| formula | symmetry | system | functional | remark | result |
|---|---|---|---|---|---|
| wurtzite GaN | P63mc | Cd on Ga's site next to P on N's site, charge 0, spin 1/2, about Cs symmetry, nucleus: Ga with 4 N at 1.92 to 1.96 Å, 5.04 Å from the atom with the most spin, mean of 2 alike | hybrid DFT (HSE06) | rough, as it's sensitive to the k-mesh; the isotropic part lacks core polarization | Fermi contact term for ⁶⁹Ga -11.3 MHz; axial hyperfine coupling constant b of ⁶⁹Ga (with A∥ = a + 2b) 1.72 MHz |
| c-boron nitride | - | V_B–Si_B pair, net charge 0, S = 1 spin state, roughly Cs-symmetric | DD-PBE0 on HSE06 geometries | - | net unpaired spin on all boron atoms combined -0.03 electrons; net unpaired spin on all nitrogen atoms combined 2.03 electrons; net unpaired spin on all silicon atoms combined 0.00 electrons |
| Ga vacancy (V_Ga) near the heterojunction of pseudomorphic Al0.5Ga0.5N with GaN(0001) | - | 3.5 Å into the Al0.5Ga0.5N from interface 2, the N face, (000-1), of GaN against Al0.5Ga0.5N, at a site bonded to 4 N, Fermi level at the VBM of GaN, against α-Ga | DFT (r2SCAN) | one site in one model; the defect moves or rebonds away from this site; not checked against measurements | defect formation energy in charge state +4 8.76 eV; defect formation energy in charge state +3 8.12 eV; defect formation energy in charge state +2 8.36 eV |
| La-doped monoclinic HfO2 (P21/c) with 6.25% of cation sites doped, charge-compensating O vacancies on 1.56% of O sites and uncompensated O vacancies on a further 3.12% | - | cell and ions relaxed to zero stress, single Hf30La2O61 SQS cell | HSE06 on r²SCAN+rVV10 geometries | not checked against measurements | total energy difference with respect to the polar Pca2_1 polymorph -37.6 meV per formula unit |
| fluorinated wurtzite ZnO(10-10) with 11.9 F per nm² | - | F atom (bonded to Zn of the surface) of reacted ClF3 (split into ClF2 (on O and Zn) and F (on Zn)), at a coverage of 0.75/nm² | r²SCAN ΔSCF on r²SCAN+rVV10 geometries | not checked against measurements; the surface is metastable, as it has a lower form; other products may be lower | F 1s binding energy shift with respect to the mean F bonded to Cl in the free ClF3 molecule (3 atoms) -3.02 eV; initial-state part of the F 1s BE shift, referenced to F bonded to Cl in gaseous ClF3, mean over 3 such atoms -1.59 eV; CLS_FS of F 1s with respect to F bonded to Cl in gaseous ClF3, a mean over 3 such atoms -1.43 eV |
| perovskite SrTiO3 with 4 Sr replaced by Ba in a supercell of 8 formula units | - | one quasi-random cell, (111) film at 0% biaxial strain, space group Cc, pseudocubic axes a ≤ b ≤ c | r²SCAN+rVV10 | not checked against measurements; for one orientation of the dopants; the cell is polar, so this may be a frozen ferroelectric's response; omits the quantum motion that keeps real SrTiO3 non-polar; includes local shifts around the defects | ionic contribution to the polarization based on formal charges 17.9 μC/cm² |
| bare Ti(0001) | - | surface Ti atom (bonded to 9 Ti, and to Cl and Si of the adsorbate; 0.1 Å above the adsorbate-free surface's top heavy atom) beside reacted SiMe3Cl (split into C3H7Si (on Ti), 2 × H (on Ti) and Cl (on Ti)), coverage 0.84 per nm² | r²SCAN+rVV10 | other products may be lower | min. Ti-Ti bond distance 2.77 Å; maximum Ti–Ti bond length 3.06 Å; Ti–Cl(ads) bond length 2.54 Å; Ti–Si(ads) bond length 3.06 Å |
| clean In0.5Ga0.5As(110) surface | - | etch step *InF + HF(g) → *InF-F + H (on 1 As) (HF splitting its H-F bond; once the site has reacted with 1 HF), 1.46 nm² slab model | r²SCAN+rVV10 | the alloy is an ordered stand-in; the saddle covers only a later part of the step | In-F distance at the transition state (a bond that the reaction forms) 2.18 Å; fluorine–hydrogen separation in the transition state for the bond that breaks 1.38 Å; lower limit of the transition-state imaginary vibrational frequency 779 1/cm |
| the reaction chd* → cyclo[CH2CHCHCHCHCH]* + H* on Mo(110) precovered with 1.7 PhEt per nm² | - | 1.75 nm² cell, PhEt: ethylbenzene, chd: 1,3-cyclohexadiene | r²SCAN+rVV10//rev-vdW-DF2 | the same calculation in rev-vdW-DF2 missed its lab check on clean surfaces' barriers; the layer rearranges into a higher form than its reference, and a lower one may exist; the search may have missed a lower arrangement of the layer | reaction barrier measured from the adsorbed reactant 0.35 eV |
| luzonite-type Ga0.75Al0.25As | - | N_i, chemically ordered alloy | hybrid DFT (HSE06) | a lower state may be missing; this method missed its lab check | (0/-) thermodynamic transition level above the valence band edge 0.81 eV; (0/-) thermodynamic transition level below the conduction band edge 0.86 eV |
| hydroxylated anatase TiO2(001) slab with 4.7 terminally bound OH per nm² of surface | - | N atom (in C6H18N3O3Ti; bonded to 2 C and Ti; one of 3 alike) of the adsorbed product of the step O-Ti(NMe2)3* + O3 → O-Ti(NMe2)2(NMeCH2-OOOH)* (earlier: Ti(NMe2)4 binds at O-H and loses NMe2 as HNMe2), at a coverage of 0.78/nm² | r²SCAN on r²SCAN+rVV10 geometries | the real surface's full reconstruction is left out; the product may have lower forms | Bader effective charge of nitrogen in the ground state -1.30 e; Bader atomic charge q(N) in the core-hole final state, hole charge counted -1.21 e; increase in the adsorbate's Bader electron population with the core hole (an overestimate of the charge transfer) 0.15; full span of initial-state N 1s XPS shifts within the set of like atoms (highest − lowest) 0.20 eV |
| dangling bond on an In atom bonded to two As and one O, close to the interface of In-terminated InAs(001) with HfO2 | - | 0.3 Å into the InAs from interface 1, the upper cation-terminated (001) face of InAs against HfO2, total charge 0, reaction: among the atoms of In• + HF, a step that breaks As-In and F-H and forms As-H | HISS | one path at one site in one model; a more direct path may be much lower; the start was held apart, and is no minimum; the path dips below its start; not checked against measurements | forward activation energy 0.46 eV |
| a-In–Ga–Zn–O with cation ratio In:Ga:Zn = 1:4:1 | - | Ga atom (bonded to 5 O; to 4 O without the defect; 2.50 Å from the defect) at an O vacancy (charge +2; the missing O was bonded to 3 In and 1 Ga; nearest metals In at 2.4 Å, In at 2.5 Å, In at 2.5 Å, Ga at 2.5 Å and Ga at 3.2 Å) | DFT (r2SCAN) | such values missed their lab check; a learned potential made the glass; includes a lasting rearrangement of the glass | C_Q(⁷¹Ga) 25.3 MHz; quadrupolar asymmetry 0.22 |
| Si2N2O glass | - | reaction Si-N + HCl → Si-Cl + H-N of one molecule with one Si-N bond, one representative bond, length 1.76 Å, reacting Si center with 1 O and 3 N neighbors, departing N with 3 Si at 134° and 139° relative to the bond | PBE0-D3(BJ) on r²SCAN+rVV10 geometries | the same calculation in r2SCAN+rVV10 missed its lab check on reaction energies; a learned potential made the glass | energy of reaction from the separated gas molecule and glass, negative when energetically favored 1.19 eV |
| tantalum mononitride | P-6m2 | interstitial Br diffusion, in its stable configuration Br displaces N and occupies its site, along [001], where diffusion is fastest, HBr and H2 partial pressures of 1 bar each, dilute limit assumed, compound formation neglected | r²SCAN+rVV10 + harmonic transition-state theory on rescaled r²SCAN geometries and vibrations | not checked against measurements; the small cell strains the interstitial, raising its energy; the small cell strains the saddle, raising its energy; a lower path may have been missed; reaching this path from the most stable site may cost more | common logarithm of the permeability coefficient in atoms per metre per second at 100 °C -221.9; common logarithm of the permeability coefficient in atoms per metre per second at 400 °C -115.6; common logarithm of the permeability coefficient in atoms per metre per second at 800 °C -66.3 |
| amorphous gallium-zinc oxide (1:1 Ga:Zn) | - | O atom (bonded to 2 Ga and 1 Zn; 1.93 Å from the defect) at an O vacancy (charge +2; the missing O was bonded to 1 Ga and 3 Zn; nearest metals Ga at 2.2 Å, Zn at 2.7 Å, Zn at 2.8 Å, Zn at 2.8 Å and Zn at 3.1 Å) | HSE06 on r²SCAN geometries | such values missed their lab check; a learned potential made the glass; includes a lasting rearrangement of the glass; the sign means little, as η is near 1 | C_Q (e²qQ/h) of ¹⁷O -4.55 MHz |